Computed values

| crystal | space group | case | theory | me* [m_0] |
|---|---|---|---|---|
| alpha-Mg2C3 | - | at 12 GPa | PBEsol | 0.44 |
| Si2CN4 | Aea2, orthorhombic | -4.5% biaxial strain in the (010) plane, other dimensions held | WC | 0.72 |
| Al3AsS3 | Cm | - | PBEsol | 0.39 |
| GaAl5P4Sb2 | Cm, monoclinic | on the lattice of GaAl5P4As2 | r²SCAN | 0.34 |